- intermetallic FeNi7 (P4/mmm), V_Fe^0 center, 32-atom host supercell: r2SCAN N(E) within ~0.4 eV of E_F 0.987 states/eV per atom, degree of spin polarisation around E_F -71.00 %, net magnetic moment of the simulation cell (spin only) 29.12 μ_B, maximum local spin moment 3.180 μ_B
- SrBiO3 (R-3): PBEsol+D3 bulk modulus 100 GPa
- Mg2La3In (P4/mmm), (110) surface, 13.8 Å film: r2SCAN vacuum work function 3.31 eV
- gold bismuth oxide (AuBiO2) (C2/m), V_Au^0 center (site 2 of 2), 32-atom host supercell: r2SCAN average outward relaxation of the first-neighbor shell around the defect 0.005 angstrom, maximum displacement of a host atom from its unrelaxed position 0.133 angstrom